Calculated properties

formula, space group, theory, calculated band gap [eV]
In2GaAl2P5, Cm, HSE06@PBE, 2.24